{"formula": "tetragonal Mo3B2(100) on top of orthorhombic MgB7(010)", "xc": "r2SCAN+rVV10 with HSE06 band edges", "remark": "this method failed a lab check: a barrier's change between two metals on one substrate", "barrier height Φ_Bn [eV]": 0.758, "barrier height Φ_Bp [eV]": 1.40}
{"formula": "fcc Al(100) on top of brownmillerite Ba2In2O5(100)", "xc": "r2SCAN+rVV10 with HSE06 band edges", "remark": "this method failed a lab check: a barrier's change between two metals on one substrate", "barrier height Φ_Bn [eV]": -0.114, "barrier height Φ_Bp [eV]": 2.29}
{"formula": "orthorhombic MoP2(111) on top of cubic CaS(100), lattice match 2", "xc": "r2SCAN+rVV10 with HSE06 band edges", "remark": "this method failed a lab check: a barrier's change between two metals on one substrate", "barrier height Φ_Bn [eV]": 1.64, "barrier height Φ_Bp [eV]": 1.76}
{"formula": "TaN(11-20) [P-62m] on top of cubic BaZrO3(100)", "xc": "r2SCAN+rVV10 with HSE06 band edges", "remark": "this method failed a lab check: a barrier's change between two metals on one substrate", "barrier height Φ_Bn [eV]": 2.09, "barrier height Φ_Bp [eV]": 2.59}
{"formula": "interface between Mo and ZnS(001)", "xc": "r2SCAN with HSE06 band edges", "remark": "this method failed a lab check: a barrier's change between two contacts on one III–V crystal; this method failed a lab check: a barrier's change between two nitrides or other such compounds on Si or Ge", "barrier height Φ_Bn [eV]": 1.14, "barrier height Φ_Bp [eV]": 2.22}
{"formula": "monolayer WS2 on Ag(110)", "xc": "r2SCAN+rVV10 with HSE06 band edges", "remark": "this method failed a lab check: a barrier's change between two contacts, against spectra", "barrier height Φ_Bn [eV]": 0.401, "barrier height Φ_Bp [eV]": 1.66}
{"formula": "tetragonal BaNb4O6(001) on top of orthorhombic SrHfO3(010)", "xc": "r2SCAN+rVV10 with HSE06 band edges", "remark": "this method failed a lab check: a barrier's change between two metals on one substrate", "barrier height Φ_Bn [eV]": 2.13, "barrier height Φ_Bp [eV]": 3.61}
{"formula": "amorphous SrO on 4H-SiC", "xc": "r2SCAN with hybrid band edges", "remark": "a learned potential made the glass; this method failed a lab check: barrier for electrons", "ΔE_c (barrier for electrons) [eV]": -0.871}
{"formula": "hexagonal Cd(0001) on top of rock-salt MgO(100)", "xc": "r2SCAN+rVV10 with HSE06 band edges", "remark": "this method failed a lab check: a barrier's change between two metals on one substrate", "barrier height Φ_Bn [eV]": 3.51, "barrier height Φ_Bp [eV]": 3.18}
{"formula": "orthorhombic Cr3C2(001) on top of orthorhombic SrSnO3(001), lattice match 2", "xc": "r2SCAN+rVV10 with HSE06 band edges", "remark": "this method failed a lab check: a barrier's change between two metals on one substrate", "barrier height Φ_Bn [eV]": 0.00280, "barrier height Φ_Bp [eV]": 3.57}
{"formula": "interface between Ho and BeTe(001)", "xc": "r2SCAN with HSE06 band edges", "remark": "this method failed a lab check: a barrier's change between two contacts on one III–V crystal; this method failed a lab check: a barrier's change between two nitrides or other such compounds on Si or Ge; 4f levels left out", "barrier height Φ_Bn [eV]": 0.896, "barrier height Φ_Bp [eV]": 1.51}
{"formula": "rhombohedral SrSn2As2(0001) on top of rock-salt MgO(100)", "xc": "r2SCAN+rVV10 with HSE06 band edges", "remark": "this method failed a lab check: a barrier's change between two metals on one substrate", "barrier height Φ_Bn [eV]": 3.92, "barrier height Φ_Bp [eV]": 2.78}
{"formula": "hexagonal LaCu2(10-11) on top of cubic NaCl(100)", "xc": "r2SCAN+rVV10 with HSE06 band edges", "remark": "this method failed a lab check: a barrier's change between two metals on one substrate", "barrier height Φ_Bn [eV]": 1.51, "barrier height Φ_Bp [eV]": 5.18}
{"formula": "NbSe2/1L ZrSe3", "xc": "r2SCAN+rVV10 with HSE06 band edges", "remark": "this method failed a lab check: a barrier's change between two contacts, against spectra", "barrier height Φ_Bn [eV]": 0.996, "barrier height Φ_Bp [eV]": 0.228}
{"formula": "hexagonal Co(10-11) on top of tetragonal ZnF2(100)", "xc": "r2SCAN+rVV10 with HSE06 band edges", "remark": "this method failed a lab check: a barrier's change between two metals on one substrate", "barrier height Φ_Bn [eV]": 2.07, "barrier height Φ_Bp [eV]": 4.08}
{"formula": "tetragonal MnPd(001) on top of cubic CaS(100)", "xc": "r2SCAN+rVV10 with HSE06 band edges", "remark": "this method failed a lab check: a barrier's change between two metals on one substrate", "barrier height Φ_Bn [eV]": 1.14, "barrier height Φ_Bp [eV]": 2.26}
{"formula": "RuO2(110)/1L GaTe", "xc": "r2SCAN+rVV10 with HSE06 band edges", "remark": "this method failed a lab check: a barrier's change between two contacts, against spectra", "barrier height Φ_Bn [eV]": 1.40, "barrier height Φ_Bp [eV]": 0.723}
{"formula": "orthorhombic Cr3C2(001) on top of tetragonal GeO2(100), lattice match 3", "xc": "r2SCAN+rVV10 with HSE06 band edges", "remark": "this method failed a lab check: a barrier's change between two metals on one substrate", "barrier height Φ_Bn [eV]": 0.0955, "barrier height Φ_Bp [eV]": 3.65}
{"formula": "P21/m HfTe3(10-1) on P6322 SrTa4O11(11-20)", "xc": "r2SCAN+rVV10 with HSE06 band edges", "remark": "this method failed a lab check: a barrier's change between two metals on one substrate", "barrier height Φ_Bn [eV]": 1.65, "barrier height Φ_Bp [eV]": 3.26}
{"formula": "Ca on GaP(001)", "xc": "r2SCAN with HSE06 band edges", "remark": "this method failed a lab check: a barrier's change between two contacts on one III–V crystal; this method failed a lab check: a barrier's change between two nitrides or other such compounds on Si or Ge", "barrier height Φ_Bn [eV]": 0.696, "barrier height Φ_Bp [eV]": 1.54}
{"formula": "hexagonal Co(10-11) on top of rhombohedral MgTiO3(0001), lattice match 2", "xc": "r2SCAN+rVV10 with HSE06 band edges", "remark": "this method failed a lab check: a barrier's change between two metals on one substrate", "barrier height Φ_Bn [eV]": 1.10, "barrier height Φ_Bp [eV]": 4.17}
{"formula": "Im-3m Fe(110) on R-3m CdCl2(0001), fit 2", "xc": "r2SCAN+rVV10 with HSE06 band edges", "remark": "this method failed a lab check: a barrier's change between two metals on one substrate", "barrier height Φ_Bn [eV]": 0.693, "barrier height Φ_Bp [eV]": 4.17}
{"formula": "bcc Cr(110) on top of cubic C(110), lattice match 3", "xc": "r2SCAN+rVV10 with HSE06 band edges", "remark": "this method failed a lab check: a barrier's change between two metals on one substrate", "barrier height Φ_Bn [eV]": 4.36, "barrier height Φ_Bp [eV]": 0.946}
{"formula": "Rh(111)/1L MoTe2", "xc": "r2SCAN+rVV10 with HSE06 band edges", "remark": "this method failed a lab check: a barrier's change between two contacts, against spectra", "barrier height Φ_Bn [eV]": 0.802, "barrier height Φ_Bp [eV]": 0.574}